Simulation summary

amorphous InGaZnO₄ with a low mass density of 5.53 g cm⁻³, O atom (of a hydroxyl; neighbours Zn at 1.96 Å (which has 5 O), In at 2.14 Å (5 O); H at 0.987 Å; 0.99 Å from the defect) at interstitial H (charge -1; as a hydroxyl; nearest metals Zn at 2.3 Å, In at 2.6 Å, Zn at 2.9 Å, In at 2.9 Å and Ga at 2.9 Å)
functional: LAK on r2SCAN geometries
remark: such values missed their lab check; a learned potential made the glass; metals trap two of the electrons, and in HSE06 such forms are almost never as stable as charge +1
¹⁷O NMR quadrupolar coupling parameter C_Q: -5.43 MHz
η_Q: 0.66